Relaxed structures from a DFT study of these cases:
- an O vacancy with added H near the interface of GeO2 on Ge(001)
- an O vacancy near the interface of GeO2 on Ge(001)

They can include metastable forms and reference structures, such as a clean host or a free molecule. Learned potentials proposed many of the starting structures, and made any amorphous part.

A periodic cell (Ge124H7O62, charge -1), relaxed in r2SCAN:
193
Lattice="11.3532 0 0 0 11.3532 0 0.4811 -0.3806 28.5721" pbc="T T T"
H 4.302 9.282 0.049
O 4.963 4.86 0.102
O 5.913 0.411 0.487
O 3.136 2.836 0.818
O 8.558 8.264 0.781
H 11.11 5.436 1
Ge 7.225 1.323 1.269
Ge 2.038 7.421 1.316
Ge 9.753 9.486 1.312
Ge 1.936 1.666 1.436
Ge 4.266 4.032 1.504
Ge 10.147 4.374 1.529
Ge 3.836 9.179 1.483
Ge 7.401 7.133 1.571
Ge 0.178 8.386 2.646
Ge 3.011 11.183 2.696
Ge 8.603 11.19 2.663
Ge 0.151 2.767 2.754
Ge 5.899 2.751 2.777
Ge 2.941 5.625 2.769
Ge 5.712 8.36 2.835
Ge 8.676 5.616 2.979
Ge 4.46 1.254 4.138
Ge 10.055 1.272 4.094
Ge 1.493 9.875 4.142
Ge 1.527 4.2 4.199
Ge 10.166 7.046 4.239
Ge 7.165 9.857 4.162
Ge 7.228 4.153 4.272
Ge 4.389 6.913 4.277
Ge 2.997 2.72 5.529
Ge 8.676 2.697 5.587
Ge 2.937 8.423 5.573
Ge 8.649 8.457 5.566
Ge 5.822 11.255 5.644
Ge 11.444 11.253 5.589
Ge 5.799 5.529 5.694
Ge 0.156 5.59 5.67
Ge 1.546 1.327 6.968
Ge 7.252 1.314 7.045
Ge 10.066 4.141 7.024
Ge 7.249 7.012 7.003
Ge 4.372 9.824 7.011
Ge 10.04 9.848 7.041
Ge 4.373 4.1 7.058
Ge 1.57 7.008 7.061
Ge 2.95 -0.096 8.402
Ge 0.146 2.733 8.426
Ge 8.645 5.58 8.421
Ge 5.81 8.408 8.424
Ge 8.642 -0.097 8.48
Ge 5.816 2.71 8.466
Ge 2.977 5.563 8.465
Ge 11.47 8.413 8.45
Ge 7.225 4.181 9.848
Ge 1.561 9.833 9.844
Ge 4.362 1.295 9.856
Ge 10.084 1.328 9.87
Ge 1.545 4.14 9.875
Ge 4.411 6.991 9.869
Ge 10.053 6.98 9.871
Ge 7.207 9.822 9.874
Ge 5.74 -0.143 11.276
Ge 11.507 -0.114 11.264
Ge 2.974 2.728 11.294
Ge 8.664 2.787 11.253
Ge 5.802 5.564 11.295
Ge 11.489 5.569 11.286
Ge 2.988 8.425 11.275
Ge 8.625 8.397 11.288
Ge 7.152 1.373 12.561
Ge 1.58 1.263 12.71
Ge 4.359 4.172 12.731
Ge 10.08 4.172 12.731
Ge 1.584 6.991 12.684
Ge 7.193 6.991 12.722
Ge 10.096 9.814 12.668
Ge 4.36 9.807 12.79
Ge 8.588 -0.042 13.879
Ge 5.787 2.73 14.088
Ge 11.533 2.698 14.088
Ge 8.636 5.606 14.124
Ge 11.55 8.396 14.115
Ge 2.934 -0.136 14.246
Ge 2.978 5.619 14.183
Ge 5.742 8.337 14.211
Ge 7.281 9.873 15.329
Ge 10.01 1.259 15.359
Ge 1.562 4.129 15.541
Ge 7.096 4.258 15.468
Ge 10.111 7.011 15.536
Ge 4.415 1.3 15.587
Ge 1.535 9.751 15.73
Ge 4.38 6.914 15.791
Ge 8.805 2.969 16.618
Ge 9.124 8.972 16.637
Ge 10.884 10.805 16.722
Ge 5.93 -0.151 16.807
Ge 11.248 5.305 16.878
Ge 3.25 3.01 16.97
O 9.927 4.177 17.244
Ge 5.765 5.407 17.261
Ge 2.943 8.372 17.32
O 4.54 4.076 17.474
H 6.799 0.7 17.73
O 8.246 2.347 18.226
O 8.338 8.687 18.208
O 10.979 0.313 18.298
H 0.407 5.651 18.259
Ge 4.6 9.918 18.359
O 2.488 2.645 18.551
O 1.992 7.426 18.586
H 6.825 4.718 19.111
O 3.755 -0.067 19.157
O 10.558 7.58 19.519
O 5.64 9.386 19.667
O 1.113 9.735 19.694
Ge 8.516 3.017 19.781
Ge 0.887 8.008 19.837
Ge 9.091 8.564 19.789
Ge 11.17 10.897 19.848
O 7.027 4.171 19.937
O 10.022 3.81 20.055
Ge 2.849 3.066 20.201
Ge 6.072 7.682 20.223
O 4.146 4.275 20.371
O 9.684 10.126 20.361
Ge 4.094 0.212 20.837
O 7.844 7.935 20.78
O 0.356 0.772 20.946
O 1.45 3.872 20.864
O 8.233 1.853 21.023
O 5.817 0.441 21.136
O 3.248 1.698 21.204
Ge 5.639 4.366 21.236
Ge 11.153 3.856 21.41
O 1.247 7.544 21.493
O 3.547 10.237 21.826
O 6.123 5.833 21.915
Ge 6.801 1.576 21.989
O 10.865 5.383 22.15
O 5.972 3.069 22.304
O 5.564 8.203 22.331
Ge 11.376 1.046 22.641
O 10.725 2.668 22.61
Ge 0.395 6.73 22.806
Ge 4.464 9.395 23.056
O 10.261 -0.149 23.206
Ge 6.089 6.799 23.472
O 1.457 0.997 23.636
O 7.365 1.129 23.556
O 10.401 7.56 23.591
O 3.485 3.02 23.754
O 7.76 6.202 23.814
O 4.529 6 24.006
O 1.633 6.293 23.969
O 3.242 8.611 24.021
O 5.194 10.688 23.987
H 3.801 3.842 24.155
Ge 6.741 -0.149 24.561
Ge 2.17 2.269 24.604
Ge 9.245 6.686 24.62
Ge 3.161 6.95 24.568
O 8.101 10.108 24.633
O 6.053 8.05 24.817
Ge 9.669 10.922 24.839
O 0.964 3.491 24.876
O 10.151 5.289 25.171
O 10.664 9.679 25.523
H 9.593 0.836 25.669
O 2.816 1.483 26.021
Ge 11.298 4.303 26.017
O 8.71 7.605 26.03
O 6.507 0.543 26.155
O 3.075 6.854 26.318
Ge 6.99 7.89 26.27
O 1.787 10.077 26.601
O 10.411 3.013 26.82
Ge 11.57 9.394 26.959
Ge 2.657 0.142 27.103
O 6.311 6.485 27.07
O 11.767 7.673 27.12
O 0.998 5.043 27.217
O 6.706 9.286 27.294
Ge 1.775 6.611 27.485
O 4.223 10.855 27.506
Ge 5.963 10.867 27.454
O 8.077 4.309 27.636
Ge 9.345 3.225 28.207
Ge 6.902 5.428 28.331
O 10.765 9.96 28.413
O 1.745 0.677 28.497
O 8.625 1.635 28.492

A periodic cell (Ge124H7O62, charge -1), relaxed in r2SCAN:
193
Lattice="11.3532 0 0 0 11.3532 0 0.4811 -0.3806 28.5721" pbc="T T T"
O 4.967 4.843 0.092
H 4.317 9.258 0.052
O 5.931 0.371 0.497
O 3.126 2.835 0.809
O 8.545 8.263 0.772
H 11.095 5.444 0.997
Ge 7.223 1.318 1.272
Ge 2.039 7.423 1.305
Ge 9.747 9.48 1.3
Ge 1.927 1.666 1.433
Ge 4.259 4.029 1.496
Ge 10.14 4.377 1.53
Ge 3.836 9.181 1.482
Ge 7.392 7.132 1.574
Ge 0.172 8.388 2.635
Ge 3.006 11.188 2.693
Ge 8.607 11.193 2.659
Ge 0.147 2.774 2.753
Ge 5.89 2.752 2.772
Ge 2.938 5.63 2.76
Ge 5.707 8.365 2.838
Ge 8.668 5.62 2.98
Ge 4.448 1.265 4.136
Ge 10.048 1.283 4.092
Ge 1.481 9.883 4.134
Ge 1.52 4.213 4.195
Ge 10.156 7.058 4.236
Ge 7.159 9.87 4.158
Ge 7.213 4.161 4.269
Ge 4.377 6.923 4.274
Ge 2.987 2.737 5.528
Ge 8.665 2.71 5.583
Ge 2.925 8.437 5.568
Ge 8.639 8.473 5.564
Ge 5.813 11.271 5.638
Ge 11.435 11.267 5.585
Ge 5.785 5.544 5.69
Ge 0.147 5.605 5.665
Ge 1.531 1.349 6.964
Ge 7.236 1.335 7.042
Ge 10.051 4.162 7.017
Ge 7.23 7.034 6.998
Ge 4.357 9.847 7.002
Ge 10.024 9.869 7.039
Ge 4.357 4.124 7.058
Ge 1.554 7.029 7.058
Ge 2.938 -0.07 8.396
Ge 11.484 2.759 8.422
Ge 8.627 5.604 8.412
Ge 5.792 8.439 8.419
Ge 11.453 8.437 8.447
Ge 8.624 -0.073 8.479
Ge 5.803 2.737 8.462
Ge 2.959 5.59 8.466
Ge 4.343 1.33 9.848
Ge 7.208 4.212 9.846
Ge 1.541 9.865 9.835
Ge 10.061 1.362 9.865
Ge 1.521 4.172 9.876
Ge 4.387 7.032 9.864
Ge 10.026 7.008 9.863
Ge 7.185 9.853 9.877
Ge 5.722 -0.096 11.274
Ge 11.485 -0.08 11.251
Ge 2.958 2.763 11.288
Ge 8.648 2.823 11.257
Ge 5.785 5.61 11.281
Ge 11.453 5.6 11.283
Ge 8.602 8.424 11.288
Ge 2.959 8.463 11.275
Ge 7.132 1.421 12.569
Ge 1.549 1.306 12.696
Ge 4.337 4.231 12.71
Ge 10.053 4.211 12.749
Ge 1.536 7.032 12.675
Ge 7.172 7.021 12.73
Ge 10.073 9.851 12.656
Ge 4.333 9.861 12.778
Ge 8.581 -0.001 13.874
Ge 11.517 2.734 14.096
Ge 5.786 2.829 14.077
Ge 11.508 8.44 14.12
Ge 2.895 -0.084 14.234
Ge 8.595 5.63 14.158
Ge 2.939 5.667 14.154
Ge 5.703 8.382 14.19
Ge 7.247 9.92 15.307
Ge 9.987 1.305 15.368
Ge 4.361 1.423 15.515
Ge 1.544 4.18 15.541
Ge 7.065 4.309 15.554
Ge 10.071 7.053 15.554
Ge 4.37 6.925 15.742
Ge 1.49 9.805 15.73
Ge 9.076 9.023 16.649
Ge 5.888 -0.01 16.688
Ge 8.778 2.98 16.663
Ge 10.834 10.842 16.744
Ge 11.221 5.338 16.878
Ge 3.253 3.099 16.988
O 9.904 4.213 17.234
Ge 2.923 8.38 17.239
Ge 5.748 5.521 17.355
O 4.511 4.188 17.516
H 6.734 0.786 17.682
O 8.341 2.253 18.241
Ge 4.564 9.998 18.168
H 0.408 5.657 18.256
O 8.321 8.799 18.277
O 10.866 0.27 18.361
O 2.556 2.61 18.561
O 2.039 7.434 18.553
H 6.724 9.372 18.822
O 3.792 -0.119 19.178
O 5.863 9.4 19.293
O 10.589 7.532 19.424
O 1.096 9.719 19.654
Ge 8.473 3.005 19.796
Ge 0.911 7.989 19.791
Ge 9.135 8.469 19.813
O 7.086 4.104 19.888
Ge 11.131 10.845 19.893
O 10.052 3.709 20.03
Ge 2.905 3.049 20.217
O 4.211 4.223 20.414
Ge 6.123 7.375 20.428
O 9.715 9.989 20.488
Ge 4.135 0.191 20.849
O 7.914 7.723 20.769
O 1.488 3.842 20.86
O 11.702 0.705 20.985
O 8.285 1.765 21.024
Ge 5.814 4.267 21.099
O 5.851 0.409 21.171
O 3.239 1.639 21.203
Ge 11.174 3.807 21.366
O 1.237 7.533 21.455
O 6.132 5.832 21.817
O 3.654 10.128 21.756
Ge 6.857 1.564 22.002
O 10.875 5.351 22.083
O 6.028 3.063 22.322
O 5.659 8.152 22.334
O 10.783 2.667 22.631
Ge 11.363 1.023 22.669
Ge 0.407 6.679 22.76
Ge 4.522 9.336 23.049
O 10.213 -0.138 23.233
Ge 6.129 6.716 23.489
O 7.373 1.106 23.586
O 10.416 7.499 23.57
O 1.433 0.93 23.682
O 3.503 2.905 23.72
O 7.786 6.103 23.794
O 1.662 6.233 23.904
O 4.567 5.924 23.971
O 3.288 8.528 23.971
O 5.207 10.628 24.002
H 3.852 3.728 24.088
Ge 3.183 6.871 24.529
Ge 6.742 -0.167 24.58
Ge 2.186 2.209 24.609
Ge 9.27 6.621 24.604
O 8.093 10.078 24.672
O 6.077 7.982 24.805
O 1.024 3.466 24.905
Ge 9.661 10.897 24.87
O 10.181 5.233 25.157
O 10.685 9.648 25.501
H 9.585 0.787 25.734
O 2.848 1.438 26.028
Ge 11.324 4.259 26.025
O 8.725 7.557 25.998
O 6.482 0.528 26.168
O 3.084 6.784 26.276
Ge 7.012 7.862 26.265
O 1.803 10.04 26.611
O 10.421 2.981 26.827
Ge 11.579 9.359 26.944
Ge 2.663 0.11 27.118
O 6.323 6.468 27.069
O 11.783 7.638 27.084
O 1.001 5.017 27.233
O 6.715 9.264 27.274
Ge 1.793 6.583 27.467
O 4.225 10.825 27.541
Ge 5.964 10.84 27.467
O 8.091 4.307 27.631
Ge 9.349 3.214 28.207
Ge 6.907 5.413 28.336
O 10.761 9.93 28.388
O 1.739 0.658 28.499
O 8.612 1.631 28.488

A periodic cell (Ge124H7O62, charge -1), relaxed in r2SCAN:
193
Lattice="11.3532 0 0 0 11.3532 0 0.4811 -0.3806 28.5721" pbc="T T T"
H 4.305 9.266 0.05
O 4.962 4.856 0.112
O 5.942 0.348 0.488
O 3.127 2.842 0.825
O 8.551 8.278 0.778
H 11.102 5.438 1.006
Ge 7.218 1.312 1.264
Ge 2.03 7.417 1.312
Ge 9.751 9.495 1.307
Ge 1.925 1.671 1.434
Ge 4.261 4.035 1.512
Ge 10.138 4.374 1.525
Ge 3.828 9.179 1.481
Ge 7.393 7.142 1.561
Ge 0.173 8.39 2.641
Ge 3.003 11.186 2.691
Ge 8.605 11.198 2.666
Ge 5.891 2.746 2.774
Ge 0.146 2.775 2.757
Ge 2.937 5.632 2.772
Ge 5.708 8.367 2.834
Ge 8.666 5.622 2.971
Ge 4.451 1.259 4.139
Ge 10.052 1.282 4.097
Ge 1.485 9.881 4.14
Ge 1.521 4.21 4.201
Ge 10.157 7.054 4.235
Ge 7.16 9.867 4.16
Ge 7.219 4.157 4.266
Ge 4.385 6.923 4.277
Ge 2.992 2.733 5.531
Ge 8.671 2.709 5.587
Ge 2.933 8.434 5.572
Ge 8.644 8.469 5.566
Ge 5.818 11.266 5.644
Ge 11.441 11.264 5.589
Ge 5.793 5.538 5.69
Ge 0.15 5.604 5.669
Ge 1.541 1.341 6.968
Ge 7.247 1.329 7.046
Ge 10.06 4.156 7.022
Ge 7.241 7.025 6.999
Ge 4.367 9.838 7.01
Ge 10.034 9.862 7.042
Ge 4.366 4.118 7.061
Ge 1.564 7.024 7.062
Ge 2.948 -0.078 8.4
Ge 0.143 2.751 8.426
Ge 8.639 5.598 8.417
Ge 5.806 8.426 8.423
Ge 8.639 -0.079 8.485
Ge 5.815 2.73 8.466
Ge 2.971 5.584 8.472
Ge 11.466 8.432 8.453
Ge 1.557 9.856 9.845
Ge 4.358 1.317 9.85
Ge 10.083 1.349 9.876
Ge 1.535 4.161 9.879
Ge 7.226 4.201 9.851
Ge 4.407 7.018 9.875
Ge 10.042 6.999 9.867
Ge 7.202 9.839 9.878
Ge 5.739 -0.112 11.273
Ge 11.508 -0.091 11.271
Ge 2.971 2.748 11.291
Ge 8.667 2.813 11.26
Ge 5.806 5.59 11.295
Ge 11.471 5.592 11.286
Ge 8.623 8.415 11.292
Ge 2.984 8.458 11.281
Ge 7.157 1.397 12.563
Ge 1.582 1.294 12.719
Ge 4.356 4.199 12.719
Ge 1.561 7.021 12.669
Ge 7.194 7.012 12.734
Ge 10.092 9.837 12.669
Ge 10.073 4.2 12.754
Ge 4.357 9.857 12.794
Ge 8.592 -0.016 13.882
Ge 11.537 2.722 14.105
Ge 5.8 2.778 14.081
Ge 2.968 5.655 14.148
Ge 11.547 8.426 14.118
Ge 8.627 5.628 14.161
Ge 5.739 8.382 14.194
Ge 2.932 -0.089 14.274
Ge 7.283 9.901 15.33
Ge 10.006 1.288 15.367
Ge 1.566 4.188 15.542
Ge 7.096 4.261 15.519
Ge 4.469 1.341 15.597
Ge 10.118 7.041 15.551
Ge 4.358 6.951 15.732
Ge 1.527 9.781 15.739
Ge 9.123 9.001 16.643
Ge 8.802 2.957 16.675
Ge 10.878 10.834 16.736
Ge 5.946 -0.138 16.836
Ge 11.242 5.332 16.904
Ge 3.246 3.037 16.97
O 9.917 4.208 17.218
Ge 5.93 5.683 17.222
Ge 2.937 8.383 17.304
O 4.513 4.278 17.601
H 6.819 0.706 17.763
O 8.325 8.716 18.203
O 10.986 0.318 18.319
O 8.353 2.254 18.253
H 0.405 5.634 18.294
Ge 4.603 9.908 18.361
O 2.547 2.645 18.554
H 4.461 4.256 18.603
O 1.988 7.422 18.559
O 3.774 -0.078 19.174
O 10.549 7.571 19.474
O 5.638 9.35 19.654
O 1.103 9.723 19.669
Ge 8.485 3.012 19.809
Ge 0.875 7.998 19.814
Ge 9.078 8.543 19.782
O 7.116 4.132 19.883
Ge 11.159 10.882 19.863
O 10.081 3.688 20.026
Ge 2.877 2.996 20.243
O 4.297 4.094 20.187
Ge 6.061 7.627 20.198
O 9.684 10.093 20.375
O 7.833 7.885 20.755
Ge 4.122 0.158 20.863
O 1.507 3.858 20.875
O 0.368 0.734 20.974
O 8.274 1.78 21.034
Ge 5.838 4.283 21.091
O 5.837 0.386 21.174
O 3.227 1.622 21.233
Ge 11.178 3.811 21.381
O 1.227 7.533 21.47
O 6 5.796 21.848
O 3.554 10.185 21.833
Ge 6.833 1.549 21.991
O 10.873 5.354 22.084
O 5.957 3.025 22.268
O 5.546 8.153 22.306
O 10.784 2.663 22.634
Ge 11.373 1.02 22.665
Ge 11.724 6.702 22.774
Ge 4.471 9.342 23.066
O 10.237 -0.163 23.213
Ge 6.048 6.72 23.421
O 10.356 7.516 23.543
O 7.355 1.115 23.58
O 1.431 0.954 23.694
O 3.462 2.982 23.705
O 7.726 6.124 23.749
O 4.493 5.941 24.001
O 1.597 6.277 23.954
O 3.233 8.569 24.021
O 5.184 10.636 24.011
H 3.786 3.823 24.062
Ge 6.725 -0.167 24.568
Ge 2.172 2.252 24.607
Ge 9.202 6.629 24.565
Ge 3.136 6.906 24.556
O 8.081 10.083 24.645
O 6.028 7.982 24.769
Ge 9.649 10.895 24.846
O 0.998 3.497 24.905
O 10.133 5.248 25.123
O 10.646 9.646 25.524
H 9.578 0.803 25.686
O 2.85 1.485 26.023
Ge 11.278 4.29 26.005
O 8.671 7.548 25.977
O 6.485 0.526 26.163
Ge 6.955 7.853 26.226
O 3.044 6.814 26.308
O 1.774 10.097 26.59
O 10.393 2.999 26.81
Ge 11.564 9.402 26.959
Ge 2.655 0.151 27.105
O 6.282 6.464 27.059
O 0.933 5.051 27.232
O 11.761 7.687 27.152
O 6.66 9.249 27.248
Ge 1.753 6.598 27.484
Ge 5.949 10.839 27.454
O 8.076 4.315 27.636
O 4.209 10.863 27.554
Ge 9.338 3.221 28.2
Ge 6.893 5.429 28.325
O 10.758 9.977 28.412
O 1.733 0.693 28.493
O 8.606 1.636 28.488

A periodic cell (Ge124H7O62, charge -1), relaxed in r2SCAN:
193
Lattice="11.3532 0 0 0 11.3532 0 0.4811 -0.3806 28.5721" pbc="T T T"
H 4.298 9.277 0.049
O 4.948 4.879 0.1
O 5.949 0.349 0.489
O 3.125 2.846 0.815
O 8.55 8.282 0.769
H 11.1 5.444 0.995
Ge 7.224 1.321 1.264
Ge 2.03 7.43 1.315
Ge 9.751 9.495 1.312
Ge 1.924 1.679 1.44
Ge 4.256 4.043 1.501
Ge 10.14 4.381 1.525
Ge 3.828 9.19 1.483
Ge 7.391 7.152 1.562
Ge 0.169 8.393 2.648
Ge 3.001 11.194 2.696
Ge 8.606 11.203 2.666
Ge 0.144 2.781 2.76
Ge 5.89 2.755 2.768
Ge 2.934 5.636 2.77
Ge 5.705 8.375 2.836
Ge 8.664 5.627 2.969
Ge 4.451 1.266 4.139
Ge 10.052 1.286 4.1
Ge 1.485 9.885 4.144
Ge 1.52 4.216 4.204
Ge 10.153 7.055 4.239
Ge 7.16 9.872 4.162
Ge 7.218 4.162 4.266
Ge 4.382 6.928 4.276
Ge 2.99 2.736 5.533
Ge 8.669 2.712 5.589
Ge 2.931 8.437 5.576
Ge 8.641 8.471 5.569
Ge 5.817 11.27 5.646
Ge 11.439 11.267 5.593
Ge 5.791 5.542 5.69
Ge 0.147 5.605 5.673
Ge 1.54 1.344 6.973
Ge 7.245 1.331 7.049
Ge 10.059 4.156 7.028
Ge 7.237 7.027 7.004
Ge 4.366 9.841 7.013
Ge 10.032 9.863 7.045
Ge 4.366 4.119 7.062
Ge 1.562 7.025 7.064
Ge 2.947 -0.076 8.406
Ge 0.141 2.751 8.433
Ge 8.634 5.596 8.421
Ge 5.803 8.429 8.43
Ge 8.636 -0.079 8.487
Ge 5.812 2.731 8.469
Ge 2.969 5.582 8.472
Ge 11.462 8.43 8.455
Ge 1.554 9.854 9.845
Ge 4.356 1.319 9.858
Ge 10.078 1.347 9.879
Ge 1.539 4.159 9.885
Ge 7.222 4.197 9.858
Ge 4.404 7.012 9.876
Ge 10.037 6.997 9.87
Ge 7.197 9.845 9.885
Ge 5.736 -0.107 11.287
Ge 11.504 -0.094 11.271
Ge 2.976 2.75 11.304
Ge 8.659 2.803 11.27
Ge 5.8 5.585 11.301
Ge 11.467 5.586 11.286
Ge 8.615 8.413 11.294
Ge 2.98 8.452 11.279
Ge 7.145 1.404 12.593
Ge 1.579 1.286 12.717
Ge 4.364 4.196 12.743
Ge 1.559 7.014 12.667
Ge 7.188 7.008 12.736
Ge 10.084 9.837 12.669
Ge 10.073 4.189 12.752
Ge 4.354 9.844 12.792
Ge 8.585 -0.026 13.898
Ge 11.535 2.711 14.105
Ge 5.804 2.786 14.133
Ge 11.538 8.421 14.111
Ge 8.616 5.611 14.152
Ge 2.959 5.653 14.153
Ge 5.722 8.363 14.204
Ge 2.934 -0.099 14.264
Ge 7.264 9.887 15.343
Ge 9.998 1.286 15.378
Ge 1.586 4.15 15.533
Ge 10.112 7.02 15.529
Ge 4.422 1.345 15.608
Ge 7.098 4.304 15.57
Ge 4.378 6.911 15.749
Ge 1.511 9.782 15.729
Ge 9.107 8.966 16.637
Ge 8.816 2.979 16.678
Ge 10.853 10.812 16.737
Ge 5.95 -0.102 16.823
Ge 11.27 5.318 16.862
Ge 3.283 3.072 16.998
Ge 2.96 8.393 17.249
O 9.974 4.181 17.251
Ge 5.762 5.511 17.361
O 4.552 4.152 17.522
H 6.828 0.739 17.749
H 0.457 5.685 18.229
O 8.359 8.636 18.245
O 10.925 0.263 18.345
O 8.358 2.265 18.255
Ge 4.585 9.944 18.317
O 2.52 2.659 18.562
O 2.102 7.438 18.592
O 3.755 -0.081 19.179
O 10.66 7.492 19.512
O 5.575 9.288 19.644
Ge 9.216 8.474 19.74
O 1.121 9.719 19.704
Ge 8.417 3.026 19.81
Ge 0.985 7.986 19.833
O 7.014 4.099 19.874
Ge 11.162 10.86 19.887
O 9.959 3.8 20.079
Ge 2.863 3.095 20.218
Ge 5.661 7.601 20.251
O 4.151 4.286 20.424
O 9.717 10.003 20.43
O 7.94 7.727 20.723
O 1.431 3.878 20.845
Ge 4.069 0.22 20.861
O 11.683 0.733 20.985
O 8.231 1.77 21.02
Ge 5.76 4.3 21.104
O 5.788 0.396 21.204
O 3.2 1.689 21.204
Ge 11.126 3.851 21.376
H 8.211 7.131 21.443
O 1.333 7.514 21.487
O 6.128 5.816 21.844
O 3.522 10.223 21.835
Ge 6.798 1.572 21.994
O 10.862 5.403 22.106
O 5.956 3.06 22.3
O 5.52 8.181 22.277
O 10.738 2.691 22.622
Ge 11.341 1.055 22.669
Ge 0.447 6.701 22.781
Ge 4.438 9.383 23.063
O 10.206 -0.124 23.229
Ge 6.08 6.742 23.409
O 7.331 1.129 23.579
O 7.862 6.353 23.57
O 10.466 7.578 23.552
O 1.407 0.976 23.687
O 3.463 2.967 23.716
O 4.539 5.942 23.969
O 1.653 6.235 23.959
O 3.238 8.552 24.01
O 5.173 10.63 24.038
H 3.809 3.795 24.075
Ge 6.713 -0.146 24.576
Ge 2.155 2.264 24.608
Ge 9.283 6.715 24.562
Ge 3.178 6.891 24.563
O 8.069 10.102 24.651
O 6.048 7.982 24.752
O 0.973 3.508 24.884
Ge 9.633 10.928 24.864
O 10.139 5.291 25.12
O 10.631 9.677 25.532
H 9.549 0.829 25.71
O 2.822 1.506 26.032
Ge 11.28 4.314 26.001
O 8.688 7.579 25.976
O 6.473 0.548 26.169
Ge 6.969 7.871 26.222
O 3.091 6.798 26.31
O 1.776 10.114 26.574
O 10.381 3.028 26.797
Ge 11.574 9.406 26.948
O 6.309 6.463 27.026
Ge 2.644 0.167 27.113
O 11.792 7.686 27.069
O 0.956 5.06 27.217
O 6.646 9.265 27.229
Ge 1.776 6.607 27.478
Ge 5.941 10.857 27.459
O 8.065 4.315 27.638
O 4.202 10.883 27.555
Ge 9.336 3.231 28.202
Ge 6.889 5.439 28.324
O 10.78 9.957 28.412
O 1.722 0.694 28.503
O 8.611 1.641 28.481
